Simulation summary

Q: What does linear response in r2SCAN give for hexagonal PtPb (space group P63/mmc)?
A: The e-ph coupling parameter λ from the r²SCAN meta-GGA is 0.74.

Q: What does HSE06 hybrid DFT give for RbLuHgSe3 (space group Cmcm)?
A: The calculated bandgap is 2.23 eV.

Task: estimate the r2SCAN+rVV10 result for hexagonal BaPdTe (space group P-6m2).
Answer: atomic volume 28.9 A^3/atom

Task: estimate the a learned potential, harmonic, on a structure that the potential relaxed and DFT didn't result for rhombohedral Na2LiAlF6 (space group R-3).
Answer: minimum optical mode frequency at Γ from a machine-learning force field (MLFF, imaginary modes negative) -29 cm^-1, ML-potential frequency of the top Gamma-point phonon excluding the LO shift 616 cm^-1, MLIP-predicted frequency of the softest cell-doubling mode (negative for an unstable mode) 31 cm^-1, frequency of the most unstable phonon mode with a machine-learned interatomic potential (negative, or 0 if all modes are stable) -29 cm^-1 and phonon ω_max (MLIP) 708 cm^-1

Q: What does r2SCAN+rVV10 give for monoclinic ordered ZnBr3.5Cl0.5 (space group C2/c)?
A: The magnetic moment per atom is 0.00 μB per atom.

Q: What does r2SCAN+rVV10 give for triclinic S3O8 (space group P1)?
A: The atomic volume is 14.3 A^3/atom.

Task: estimate the DFT (PBEsol) result for tetragonal CsCo2Se2 (space group I4/mmm) (remark: the magnetic order is undecided).
Answer: magnetic moment per atom 0.34 μB per atom

Task: estimate the r2SCAN meta-GGA result for 3R-AgRhO2.
Answer: density 7.91 g/cm3, ΔE vs. competing phases -1 meV per atom and cohesive energy (E_coh) 4.22 eV per atom